Computed values

ScTaRh2 (Fm-3m); r²SCAN; formation energy per atom -0.7 eV atom⁻¹
MgMoAl2 (I4/mmm); r²SCAN; formation energy per atom -0.2 eV atom⁻¹
ZrV2H3 (R-3m); r²SCAN; formation energy per atom -0.4 eV atom⁻¹
Li4BaAl (P-3m1); r²SCAN; formation energy per atom -0.1 eV atom⁻¹